PBE+U predicts that Cs1 O6 Si2 V1 (space group No. 31) has a formation energy per atom of -2.71 eV/atom.

DFT (PBEsol) predicts that C1 Si1 (space group No. 38) (+1% (001) biaxial strain) has a strain-induced change in total energy of 2.513 meV/atom and a direction-averaged in-plane stress σip (positive for tension) of 3.706 GPa.